With WC, we obtain for magnesium cadmium mercury selenide (MgCd5Hg2Se8) (Cm) (remark: doubtful: it includes the strain energy of another functional's geometry) an energy of mixing ΔE_mix (reference states: Cd3HgSe4 and Mg3HgSe4, both in space group R3m) of 0.361 meV/atom.